First-principles data

crystal & symmetry & theory & result \\
\hline
MgV$_8$O$_{20}$ & Pm, No. 6 & r2SCAN+rVV10 & shortest V–O bond length 1.57 Å; shortest Mg–O bond length 1.96 Å \\
LaHIBr & R3m, No. 160 & r2SCAN+rVV10 & shortest La–H bond length 2.40 Å; shortest La–Br bond length 3.07 Å; shortest H–I bond length 3.24 Å \\
Mg$_3$HgS$_4$ & Pmn2$_1$, No. 31 & DFT (r2SCAN) & shortest Mg–S bond length 2.44 Å; shortest Hg–S bond length 2.57 Å \\
CaC$_2$O$_4$ & Pmna, No. 53 & DFT (r2SCAN) & shortest C–O bond length 1.24 Å; shortest Ca–O bond length 2.33 Å \\
Pb4O2SBr2 & C2/m & r2SCAN+rVV10 & shortest Pb–O bond length 2.25 Å; shortest Pb–S bond length 2.85 Å; shortest Pb–Br bond length 3.19 Å \\
MgSe2O5 & Pbcn & DFT (r2SCAN) & shortest Se–O bond length 1.67 Å; shortest Mg–O bond length 2.10 Å \\
Ca2CuZn & R3m & r2SCAN+rVV10 & shortest Cu–Zn bond length 2.43 Å; shortest Ca–Cu bond length 3.08 Å; shortest Ca–Zn bond length 3.08 Å \\
SrCaYBiO6 & P-1 & DFT (r2SCAN) & shortest Bi–O bond length 2.09 Å; shortest Y–O bond length 2.22 Å; shortest Ca–O bond length 2.35 Å; shortest Sr–O bond length 2.49 Å \\
YPSe$_2$S$_2$ & P$\bar{1}$, No. 2 & r2SCAN+rVV10 & shortest P–S bond length 2.00 Å; shortest P–Se bond length 2.22 Å; shortest Y–S bond length 2.72 Å \\
CoPO$_3$F·3H$_2$O & P$\bar{1}$, No. 2 & r2SCAN+U+rVV10 & shortest H–O bond length 0.97 Å; shortest P–O bond length 1.51 Å; shortest P–F bond length 1.58 Å; shortest Co–O bond length 2.06 Å \\
CuNb$_{13}$O$_{33}$ & C2/m, No. 12 & DFT (r2SCAN) & shortest Nb–O bond length 1.76 Å; shortest Cu–O bond length 1.80 Å \\
zircon-type LaVO$_4$ & - & DFT (r2SCAN) & shortest V–O bond length 1.71 Å; shortest La–O bond length 2.47 Å \\
monoclinic Y$_2$MoO$_6$ & - & DFT (r2SCAN) & shortest Mo–O bond length 1.79 Å; shortest Y–O bond length 2.17 Å \\
Cd$_2$MnBr$_6$ & P$\bar{3}$1m, No. 162 & r2SCAN+U+rVV10 & shortest Mn–Br bond length 2.71 Å; shortest Cd–Br bond length 2.78 Å \\
double perovskite Ba$_2$YSbO$_6$ & - & DFT (r2SCAN) & shortest Sb–O bond length 1.99 Å; shortest Y–O bond length 2.23 Å; shortest Ba–O bond length 2.98 Å \\
BiSbI$_6$ & C2, No. 5 & r2SCAN+rVV10 & shortest Sb–I bond length 3.02 Å; shortest Bi–I bond length 3.08 Å \\
FeB-type YCu & Pnma & DFT (r2SCAN) & nearest-neighbour spacing d(Cu–Cu) 2.63 Å; shortest Y–Cu bond length 2.82 Å \\
Ti$_2$PoSe$_6$ & C2/m, No. 12 & r2SCAN+rVV10 & shortest Ti–Se bond length 2.52 Å; shortest Po–Se bond length 2.82 Å \\
Fe5O8 & C2/m & r2SCAN+U & shortest Fe–O bond length 1.81 Å \\
AuSbS$_2$ & P$\bar{1}$, No. 2 & r2SCAN+rVV10 & shortest Au–S bond length 2.29 Å; shortest Sb–S bond length 2.46 Å \\
Hf$_4$ZrC$_4$ & I4/m, No. 87 & DFT (r2SCAN) & shortest Hf–C bond length 2.22 Å; shortest Zr–C bond length 2.33 Å \\
Ag(AsF6)F & Pnma & DFT (r2SCAN) & shortest As–F bond length 1.70 Å; shortest Ag–F bond length 2.02 Å \\
MgZn$_7$O$_8$ & P3m1, No. 156 & DFT (r2SCAN) & shortest Mg–O bond length 1.96 Å; shortest Zn–O bond length 1.97 Å \\
LaYS$_3$ & P2$_1$/m, No. 11 & DFT (r2SCAN) & shortest Y–S bond length 2.64 Å; shortest La–S bond length 2.87 Å \\